First-principles data

Within hybrid DFT (HSE06), hexagonal InWTiC (space group No. 186) is found to have a mean density of states in a window of roughly ±0.2 eV centred on E_F of 0.311 states/eV per atom.
cubic AuLaNaSb (space group No. 216) was studied in PET-OMat-S (machine-learned potential), where its VRH shear modulus G equals 17.83 GPa, its E_Hill equals 47.36 GPa, its elastic stiffness constant C11 equals 76.92 GPa, its elastic stiffness constant C12 equals 30.45 GPa, its elastic stiffness constant C44 equals 14.92 GPa and its ν_VRH equals 0.328.